| Formula | Space group | Method | Calculated band gap [eV] |
|---|---|---|---|
| intermetallic Ag4Pt4Bi | No. 139 | DFT-HSE06 | 0.00 |
| Ag2CdZn3Ga2S8 | P1 | DFT-r2SCAN | 1.99 |
| CrRh3 | Pm-3m | DFT-PBEsol | 0.00 |
| intermetallic Os3Pd4 | No. 12 | HSE12s | 0.00 |